Simulation summary

| formula | symmetry | case | measured | theory | remark | conduction band minimum below the vacuum level [eV] |
|---|---|---|---|---|---|---|
| InTe | P63/mmc | sheet, 1 layer | - | HSE06@PBE | - | 3.58 |
| orthorhombic PdS2 | Pbca | two-dimensional crystal, 4 layers | - | rVV10 | - | 4.85 |
| WMoO6 | Pm | two-dimensional crystal, 2 layers | - | DFT (PBE) | doubtful | 7.01 |
| Ge2SeTe | Pmc21 | two-dimensional crystal, 2 layers | - | optB88-vdW | doubtful: the cells may differ in a second way, such as a distortion that only some of them made, so their differences needn't come from the stated change | 3.69 |
| Ga3Al2Sb5 | - | film with its surfaces parallel to the (11-20) planes, about 9 Å thick ({110} on the underlying cubic axes) | - | PW91 | - | 3.78 |
| Zn5S2Se2Te(100) slab | I-4m2 | 8.1 Å film | - | DFT (PBE) | - | 3.78 |
| Ga5NP3As(100) slab | Imm2 | 3.8 Å film | - | r2SCAN meta-GGA | - | 4.29 |
| Cs2SnF6 | P-3m1 | (11-20) surface, 9.4 Å film | - | PBE+D3(BJ) | - | 2.60 |
| ScZnInO4(11-20) slab | R3m | 6.8 Å film | - | DFT (PBEsol) | - | 3.65 |
| InGaAlAs3 | - | film with its surfaces parallel to the (100) planes, about 8 Å thick ({100} on the underlying tetragonal axes) | - | DFT-LDA | - | 4.12 |
| TiSiO4 | Cmmm | (010) surface, 9.4 Å film | - | DFT (PBE) | - | 6.67 |
| CsKSiF6(110) slab | F-43m | 9.1 Å film | - | DFT-LDA | - | 1.30 |
| MgO | P42/mnm | (100) surface, 13.9 Å film | MgO (Fm-3m): electron affinity = 1 eV | HSE06@PBE | - | 2.32 |
| SnGeS2(010) slab | Cm | 7.8 Å film | - | DFT (PBEsol) | - | 3.85 |
| ZnO | - | film with its surfaces parallel to the (100) planes, about 11 Å thick | - | HSEsol | - | 4.16 |
| CdPdO2(110) slab | Pmna | 7.0 Å film | - | DFT (PBEsol) | - | 4.85 |
| beta-RuP4(001) slab | P-1 | 18.6 Å film | - | HSE06@PBE | - | 4.37 |
| LaYO3(11-20) slab | P3m1 | 7.6 Å film | - | DFT (PBE) | - | 1.22 |
| LaCu2InO4(010) slab | C2/m | 5.5 Å film | - | r2SCAN meta-GGA | - | 2.63 |
| In3AlP4(11-20) slab | P3m1 | 10.2 Å film | - | HSE06@PBE | - | 3.61 |
| alpha-PbF2 | Pnma | (010) surface, 3.9 Å film | - | HSE06@PBE | - | 1.98 |
| InSbTe3 | R3m | two-dimensional crystal, 1 layer | - | PBE+D3(BJ) | doubtful | 4.51 |
| HfO2(100) slab | P42/nmc | 9.0 Å film | HfO2 (phase not stated): electron affinity = 2.5 eV | DFT-LDA | - | 2.34 |
| InGa2P2As | - | film with its surfaces parallel to the (100) planes, about 8 Å thick (on the ordered crystal's own axes), with Sb for the outermost As | - | DFT (PBE) | - | 3.80 |